* Si(111), with one H on each top Si atom, then modified (H replaced by Cl: 5.2 per nm²), recoil ejection of Cl from the surface, kick along the outward normal to the Cl atom, which has 1 Cl-Si bond to the surface and is outermost, 1.15 nm² cell at 0 K: r2SCAN molecular dynamics (remark: this method missed its lab check on differences between elements' cohesive energies) threshold recoil energy 4.83 eV, ratio of the threshold recoil energy to the frozen-atom removal energy 1.18